Computed values

A surface Ir atom (bonded to 9 Ir, and to Se of the adsorbate; 1.2 Å below the adsorbate-free surface's top heavy atom) beside intact adsorbed H2Se on Ir(111), with a quarter layer of O in fcc hollows (2×2) (coverage 0.98 per nm²) was studied in r2SCAN on r2SCAN+rVV10 geometries, where its ground-state partial charge on Ir from Bader analysis equals -0.06 e and its Bader charge of Ir with the core hole (hole charge included) equals -0.21 e.